Computed values

Crystal, Space group, Case, Functional, Surface energy [J/m2]
AlB2-type ThNi2(10-11) surface, -, no spin, PBEsol, 1.4
cobalt(II) telluride(11-22) surface, "P6_3/mmc, No. 194", -, r²SCAN+rVV10, 0.9